First-principles data

Formula & Case & Method & Remark & Result \\
\hline
initially adsorbate-free anatase TiO2(101) with 2.6 × 10¹⁴ O atoms/cm² replaced, 2 Br for each O & reaction O(surface) + 2 HBr(g) → 2 Br(surface) + H2O(g), surface area of 1.16 nm² per cell & rev-vdW-DF2//r2SCAN+rVV10 & not checked against measurements & mean energy of reaction for building up this coverage from zero -0.95 eV; interval-averaged reaction energy (coverage from 1.7/nm² to the current coverage) -1.03 eV \\
Si0.5Ge0.5(100)-(2×1) with one H per dimer atom, after substituting F for 4.9 H per nm² & reaction H(surface) + HF(g) → F(surface) + H2(g), surface area of 1.23 nm² per cell & HSE06//r2SCAN+rVV10 & r2SCAN+rVV10 missed its lab check on metals; a rebuilt layer, which a real surface needn't reach; one random arrangement of the alloy & mean energy of reaction for building up this coverage from zero -0.63 eV; interval-averaged reaction energy (coverage from 3.3/nm² to the current coverage) -0.21 eV \\
initially bare amorphous Al2O3, after replacing 9.9 O per nm² by 2 F each & reaction O(surface) + 2 HF(g) → 2 F(surface) + H2O(g), 1.11 nm² cell & RPBE//r2SCAN+rVV10 & not checked against measurements; a rebuilt layer, which a real surface needn't reach; one patch of a glass that a learned potential made; the slab may be too thin & mean energy of reaction for building up this coverage from zero -1.38 eV; interval-averaged reaction energy (coverage from 7.2/nm² to the current coverage) -1.00 eV \\
initially bare Al(111), after adsorbing 7.3 Br per nm² & reaction 1/2 Br2(g) → Br(surface), 0.83 nm² cell & r2SCAN+rVV10 & this method missed its lab check; a rebuilt layer, which a real surface needn't reach & mean energy of reaction for building up this coverage from zero -1.90 eV; interval-averaged reaction energy (coverage from 4.8/nm² to the current coverage) -1.92 eV \\
initially bare InP(110), after adsorbing 10.9 F per nm² & reaction 1/2 F2(g) → F(surface), 1.47 nm² cell & RPBE//r2SCAN+rVV10 & r2SCAN+rVV10 missed its lab check on metals; a rebuilt layer, which a real surface needn't reach & mean energy of reaction for building up this coverage from zero -3.00 eV; interval-averaged reaction energy (coverage from 8.2/nm² to the current coverage) -2.77 eV \\
initially bare Cu(111), after adsorbing 4.6 Cl per nm² & reaction HCl(g) → Cl(surface) + 1/2 H2(g), 0.66 nm² cell & r2SCAN+rVV10 & this method missed its lab check & mean energy of reaction for building up this coverage from zero -1.37 eV \\
initially bare AlN(10-10), after replacing 4.3 N per nm² by 3 Cl each & reaction N(surface) + 3 HCl(g) → 3 Cl(surface) + NH3(g), surface area of 0.93 nm² per cell & r2SCAN+rVV10 & not checked against measurements; a rebuilt layer, which a real surface needn't reach & mean energy of reaction for building up this coverage from zero -3.75 eV; interval-averaged reaction energy (coverage from 3.2/nm² to the current coverage) -1.95 eV \\
I/Ag(111) with 3.5 I atoms nm⁻² adsorbed on the originally clean surface & reaction 1/2 I2(g) → I(surface), surface area of 0.86 nm² per cell & rev-vdW-DF2//r2SCAN+rVV10 & r2SCAN+rVV10 missed its lab check & mean energy of reaction for building up this coverage from zero -1.55 eV; interval-averaged reaction energy (coverage from 1.2/nm² to the current coverage) -1.58 eV \\
initially bare Si(100), with buckled dimers (p(2×2)), after adsorbing 3.4 F per nm² & reaction 1/2 F2(g) → F(surface), 1.18 nm² cell & r2SCAN+rVV10 & this method missed its lab check on metals & mean energy of reaction for building up this coverage from zero -4.87 eV; interval-averaged reaction energy (coverage from 1.7/nm² to the current coverage) -4.88 eV \\
initially bare Ru(0001), after adsorbing 15.9 O per nm² & reaction O(g) → O(surface), 0.76 nm² cell & rev-vdW-DF2//r2SCAN+rVV10 & r2SCAN+rVV10 missed its lab check & mean energy of reaction for building up this coverage from zero -5.40 eV \\
rearranged form of amorphous Si3N4 with F and NH, after replacing 3.4 N per nm² by 3 F each & reaction N(surface) + 3/2 F2(g) → 3 F(surface) + 1/2 N2(g), surface area of 1.16 nm² per cell & RPBE//r2SCAN+rVV10 & not checked against measurements; a rebuilt layer, which a real surface needn't reach; its edge-sharing tetrahedra may be unusually reactive; one patch of a glass that a learned potential made & mean energy of reaction for building up this coverage from zero -10.59 eV \\
H adsorbed on clean RuAl(110), coverage 1.0 nm⁻² & reaction H(g) → H(surface), surface area of 1.00 nm² per cell & RPBE//r2SCAN+rVV10 & r2SCAN+rVV10 missed its lab check; r2SCAN+rVV10's magnetism here may be an artefact & mean energy of reaction for building up this coverage from zero -2.80 eV \\